Computed values

According to r2SCAN+rVV10, surface-fluorinated bixbyite Y2O3(111) (3.1 × 10¹⁴ bridging F/cm²) after HF uptake of 3.1 × 10¹⁴ cm⁻² (surface area of 1.94 nm² per cell) (remark: a rebuilt layer, which a real surface needn't reach; from a provisional projection) has a mean ICOHP before surface modification of the Y–F and Y–O backbonds that stay unbroken (surface Y that binds 1 of the added F atoms) of -3.60 eV and a bond-averaged ICOHP after surface treatment for the surviving backbonds to F and O of a surface Y atom with 1 newly attached F of -3.25 eV.